First-principles data

LiGaGe (P6₃mc, hexagonal) was studied in r²SCAN+rVV10, where its shear modulus equals 49 GPa and its Young's modulus of elasticity equals 117 GPa.
LiUF6 (R-3) was studied in r²SCAN+rVV10, where its shear modulus equals 21 GPa and its Young's modulus of elasticity equals 48 GPa.